NaCaIrH6 (F-43m) by r²SCAN (remark: without LO-TO splitting) → ω_max(Γ) 2093 cm-1